{"formula": "beta-Si3N4", "sg": "P63/m", "case": "B on Si's site next to P on Si's site, charge 0, atom: N with 1 P at 1.63 Å, 1 Si at 1.76 Å and 1 B at 1.77 Å, 1.6 Å from the defect", "xc": "r2SCAN meta-GGA", "net Bader charge on N in the ground state [e]": -2.14, "defect-induced change in the Bader charge on nitrogen [e]": 0.17}
{"formula": "wurtzite AlN", "case": "vacancy–vacancy defect pair (VN–VAl), charge state 0", "xc": "r2SCAN meta-GGA", "avg. Bader charge (2 N sites, 3.2 Å from defect center) [e]": -2.40, "avg. Bader charge (2 Al sites, 3.6 Å from defect center) [e]": 2.40, "avg. Bader charge (2 Al sites, 3.9 Å from defect center) [e]": 2.40, "Bader effective charge of an individual N atom at a distance of 3.9 Å from the defect center [e]": -2.40, "Bader effective charge of an individual N atom at a distance of 5.2 Å from the defect center [e]": -2.43}
{"formula": "α-cristobalite SiO2(101) surface with 4.9 single silanol groups per nm²", "case": "N atom (in C6H19HfN4; bonded to 2 C and Hf; one of 2 alike) of the adsorbed product of the step O-Hf(NEtMe)3* + N2H4 → O-Hf(NEtMe)2(NHNH2)* + HNEtMe (earlier: Hf(NEtMe)4 binds at O-H and loses NEtMe as HNEtMe), adsorbed at a surface density of 0.61 × 10¹⁴ per cm²", "xc": "r2SCAN on r2SCAN+rVV10 geometries", "remark": "the product may have lower forms", "N Bader charge (ground state) [e]": -1.30, "net Bader charge of the core-ionized nitrogen atom, core-hole charge included [e]": -1.20, "ΔN_Bader of the adsorbate (core-hole state minus ground state, overestimates charge transfer)": 0.12}